Calculated properties

compound, case, theory, remark, result
MoOCl₃* → MoOCl₂* + Cl* on Mo(110) precovered with 10.7 Si/nm², periodic surface cell of 1.12 square nanometres, harmonic transition-state theory on RPBE//rev-vdW-DF2, "may be too fast, as any rise to the separated fragments isn't counted", log10 of the reactive sticking coefficient at 300 °C -1.1
reaction Rh(EtCp)(chd)* → Rh(cyclo[C(CHCH3)CHCHCHCH])(chd)* + H* on Rh(211) precovered with 11.2 H per nm², "1.78 nm² cell, chd: 1,3-cyclohexadiene", harmonic transition-state theory on RPBE//rev-vdW-DF2, "may be too fast, as any rise to the separated fragments isn't counted", "common logarithm of the reaction probability per surface collision from the gas phase at 300 °C, layer blocking not included -15.3"
the reaction Zn(C2H5)2* → Zn(C2H5)* + C2H5* on Ru(0001) precovered with 4.9 C2H5 per nm², 1.02 nm² cell, harmonic transition-state theory on RPBE//rev-vdW-DF2, "the layer has a lower arrangement that the search missed; the search may have missed a lower arrangement of the layer; no saddle, as the path falls straight to the products; may be too fast, as any rise to the separated fragments isn't counted", "common logarithm of the reaction probability per surface collision from the gas phase at 300 °C, layer blocking not included -15.1"
the reaction Ir(cod)(Cp)* → Ir(cyclo[CCH2CH2CHCHCH2CH2CH])(Cp)* + H* on Ir(211) precovered with 7.7 O per nm², "1.82 nm² cell, cod: 1,5-cyclooctadiene", harmonic transition-state theory on r2SCAN+rVV10//rev-vdW-DF2, "the same calculation in rev-vdW-DF2 missed its lab check on clean surfaces' barriers; the barrier may be too high, as the path starts above the reactants' lowest state; the barrier may be too low, as DFT didn't follow the whole path; any barrier to entering the layer is left out; DFT didn't follow the whole path; may be too fast, as any rise to the separated fragments isn't counted", "common logarithm of the reaction probability per surface collision from the gas phase at 300 °C, layer blocking not included 0.0"